Computed values

Within RPBE ΔSCF on r2SCAN+rVV10 geometries, a surface Mo atom (bonded to 10 Mo, and to Si and Cl of the adsorbate; 0.1 Å above the adsorbate-free surface's top heavy atom) beside reacted SiH2Cl2 (split into SiH2 (on Mo) and 2 × Cl (on Mo)) on uncovered (110) face of molybdenum (at a coverage of 0.89/nm²) (remark: its lab check passed, but had no case like this; other products may be lower) is found to have a BE(Mo 3d5/2) relative to the Fermi edge with single-line experimental calibration of 227.68 eV and a ΔEB(Mo 3d5/2) relative to the substrate line of -0.21 eV.